DFT results

We ran DFT-LDA on Cs<sub>4</sub>F<sub>3</sub>Br (Pmmm, #47) and found that its enthalpy of formation is -2.76 eV/atom.
We ran rVV10 on Sc<sub>Ta</sub> (site 2 of 2) in Ta<sub>2</sub>NbWS<sub>8</sub> (P3m1, #156) (1 in every 6 substituted) and found that its lattice parameter a is 3.349 angstrom, its c lattice constant is 24.64 angstrom, its ⟨d<sub>NN</sub>⟩ (dopant site, 6-fold coordination) is 2.568 angstrom and its volumetric strain based on volume per atom is 1.080 %.
We ran r2SCAN meta-GGA on a neutral I vacancy (site 3 of 3) in CuI3 (P-1) (32-atom cell) and found that its avg. 1NN radial relaxation around the defect (+ outward, − inward) is 0.551 angstrom and its maximum atomic displacement in the host lattice is 0.886 angstrom.
We ran PET-OMat-S (machine-learned potential) on Ta<sub>3</sub>GaN (Cmcm, #63) and found that its average volume per atom is 14.6 Å³ per atom.
When Sb<sub>Mg</sub> in Mg<sub>2</sub>PN<sub>3</sub> (Cmc2<sub>1</sub>, #36) (1 in every 16 substituted) is calculated with HSE06 hybrid DFT, the lattice parameter a is 9.747 angstrom, the b is 5.692 angstrom, the c lattice constant is 4.775 angstrom, the ⟨d<sub>NN</sub>⟩ (dopant site, 4-fold coordination) is 2.401 angstrom and the volumetric strain based on volume per atom is 2.722 %.
When Sn2PtS6 (C2/m) is calculated with optB86b-vdW, the computed VBM–CBM gap is 1.27 eV.
We ran r2SCAN meta-GGA on the (110) surface of Ca<sub>4</sub>Mg (P-42<sub>1</sub>c, #114) (d<sub>slab</sub> = 14.9 Å) and found that its work function Φ is 2.84 eV.
We ran r2SCAN meta-GGA on La<sub>3</sub>RhAl<sub>3</sub>Ge<sub>2</sub> (P-62m, #189) and found that its mean density of states in a window of roughly ±0.2 eV centred on E<sub>F</sub> is 0.330 states/eV per atom.
When berndtite (SnS<sub>2</sub>) (P-3m1, #164) is calculated with PBEsol+D3(BJ), the conduction-band effective mass is 0.41 m_0.
When neutral V<sub>Te</sub> (4-fold site) in BaMo<sub>6</sub>Te<sub>8</sub> (R-3, #148) (simulation box of 30 atoms) is calculated with DFT-LDA (remark: doubtful: the average over energy may be far from the value at the Fermi level itself, and can even change the other way), the mean density of states in a window of roughly ±0.4 eV centred on E<sub>F</sub> is 0.367 states/eV per atom.
We ran DFT (PBEsol) on the (11-20) surface of Hf<sub>2</sub>NiCu<sub>3</sub>Ga<sub>2</sub> (P3m1, #156) (d<sub>slab</sub> = 4.1 Å) and found that its computed VBM–CBM gap is 0.00 eV.
We ran HISS on neutral F<sub>i</sub> in Cs<sub>2</sub>IrF<sub>6</sub> (Fm-3m, #225) (simulation box of 36 atoms) and found that its total spin moment m<sub>s</sub> of the cell is 5 μB and its largest local magnetic moment (spin contribution) is 0.913 μB.
We ran mBEEF on the (110) surface of AgCu<sub>2</sub> (I4/mmm, #139) (d<sub>slab</sub> = 7.7 Å) (remark: doubtful: it includes the strain energy of another functional's geometry) and found that its surface energy γ is 1.08 J m-2.
We ran DFT (PBEsol) on the (10-11) surface of BaGa<sub>2</sub>Ge<sub>2</sub> (P-3m1, #164) (d<sub>slab</sub> = 13.4 Å) and found that its mean density of states in a window of roughly ±0.2 eV centred on E<sub>F</sub> is 0.141 states/eV per atom.
When neutral Li<sub>i</sub> in V<sub>2</sub>SnO<sub>6</sub> (P-31m, #162) (27-site supercell, all Δμ = 0 relative to the elemental phases) is calculated with DFT (PBEsol), the defect formation enthalpy ΔH<sub>f</sub> is -1.25 eV.
We ran r2SCAN+SOC on the (100) surface of Zr<sub>2</sub>PtSi<sub>2</sub> (P4/mbm, #127) (d<sub>slab</sub> = 9.5 Å) and found that its work function Φ is 3.55 eV.